r2SCAN+rVV10 run on bilayer HgBi2S4 (remark: this method failed a lab check: normal stiffness) finished: out-of-plane interlayer force constant per unit area = 106.6 GPa/nm